First-principles data

Q: What does r2SCAN meta-GGA give for Ca$_{3}$SnGe$_{5}$P$_{6}$ (Cm)?
A: The atomic volume is 21.5 Å3/atom.

Q: What does MACE-MPA-0 (machine-learned potential) give for GeSiO4 (P-421m) (+1.6% biaxial strain in the (100) plane)?
A: The E$_{strain}$ is 6.736 meV per atom and the mean in-plane normal stress in the tension-positive convention is 7.545 GPa.

Task: estimate the HSE06 hybrid DFT result for InGa2BP4 (R3m).
Answer: computed E$_{gap}$ 0.81 eV

Task: estimate the HSE06 hybrid DFT result for Ba$_{2}$Pd$_{4}$AuBi$_{3}$ (P$\bar{4}$m2).
Answer: E$_{f}$ -0.74 eV per atom

Q: What does LAK give for Si2CGe (C2/m) (remark: doubtful: a label or description may not fit the structure that was computed)?
A: The DOS within ~0.2 eV of E$_{F}$ is 0.223 states/eV per atom.

Q: What does PBEsol+D3 give for Ga$_{5}$Al$_{3}$Sb$_{5}$As$_{3}$ (Pm) (remark: doubtful: it includes the strain energy of another functional's geometry)?
A: The E$_{f}$ is -0.07 eV per atom.

Q: What does Stillinger-Weber (force field) give for Hg$_{5}$SeTe$_{4}$ (I$\bar{4}$m2) (shear strain of +5.4% between the [001] and [110] directions)?
A: The E$_{strain}$ is 5.416 meV per atom and the τ is 0.985 GPa.

Task: estimate the WC result for Sn$_{5}$Si$_{3}$ (P$\bar{4}$m2).
Answer: Debye temperature from elastic wave velocities 246.3 K